{"compound": "Fe3Ir5", "space_group": "Cmmm, no. 65", "method": "r2SCAN", "formation energy [eV per atom]": -0.12}
{"compound": "LaMg2Ni", "space_group": "Cmcm, no. 63", "method": "r2SCAN", "formation energy [eV per atom]": -0.21}
{"compound": "Ca3NiGe3", "space_group": "C2/m, no. 12", "method": "r2SCAN", "density [g/cm³]": 4.32, "energy above competing phases [meV/atom]": 8, "cohesive energy [eV/atom]": 3.90, "states at Fermi level [per eV per atom]": 0.36}
{"compound": "Bi2SbTe3", "space_group": "P-3m1", "method": "r2SCAN+rVV10", "volume [Å³ per atom]": 34.3}
{"compound": "LaYO2(O2)", "space_group": "Cm, no. 8", "method": "HSE06", "calculated band gap [eV]": 5.42}
{"compound": "Sr3RuO6", "space_group": "R-3", "method": "r2SCAN", "volume [Å³ per atom]": 15.8}
{"compound": "MgVO3", "space_group": "Cmcm", "system": "transition: Néel", "method": "HSE06 fit to orders", "mean-field Néel temperature by the fit to orders in HSE06 [K]": 12, "Curie-Weiss temperature by the fit to orders in HSE06 [K]": 8, "magnon bandwidth by the fit to orders in HSE06 [meV]": 13, "magnon speed by the fit to orders in HSE06 [km/s]": 0.9}
{"compound": "Na2Mo3Te3O16", "space_group": "C2, no. 5", "method": "r2SCAN", "shear modulus [GPa]": 21, "Young's modulus [GPa]": 52}
{"compound": "TiV2O4", "space_group": "Fd-3m, no. 227", "method": "derived from the RPA on the spins' coupling (on r2SCAN+U's orbitals)", "lead of the best antiparallel order over parallel spins by the RPA [meV per magnetic atom]": 196}
{"compound": "bonshtedtite (sodium iron carbonophosphate)", "method": "r2SCAN+U", "density [g/cm³]": 3.07, "energy above competing phases [meV/atom]": -16, "measured": "density = 2.95 g/cm³ (bonshtedtite, specific gravity)"}
{"compound": "Ga(SH)S", "space_group": "Pna2_1, no. 33", "method": "the RPA on formation and cohesion (on r2SCAN's orbitals)", "cohesive energy by the RPA [eV per atom]": 3.20, "formation energy by the RPA [eV per atom]": -0.57}
{"compound": "Ni2RhP", "space_group": "Cmcm, no. 63", "system": "(113) face, no spin", "method": "r2SCAN", "work function [eV]": 4.90}
{"compound": "ZnBeSi2N4", "space_group": "Pc", "system": "(010) surface", "method": "r2SCAN", "surface energy [J/m²]": 2.33}
{"compound": "B2 yttrium antimonide", "method": "the RPA on formation and cohesion (on r2SCAN's orbitals)", "cohesive energy by the RPA [eV per atom]": 4.44, "formation energy by the RPA [eV per atom]": -0.94, "measured": "YSb (Fm-3m): cohesive energy = 911 kJ/mol (heats of formation); YSb (NaCl type, Fm-3m): formation enthalpy = -53 kcal/mol"}
{"compound": "Ba2LaReO6", "space_group": "Fm-3m, no. 225", "method": "r2SCAN", "formation energy [eV per atom]": -2.81}
{"compound": "MgGa2GeN4", "space_group": "I-42m, no. 121", "method": "G0W0@r2SCAN (with r2SCAN's spin-orbit coupling added)", "calculated excess of the least direct gap over the band gap by G0W0 with spin-orbit coupling [eV]": 0.00}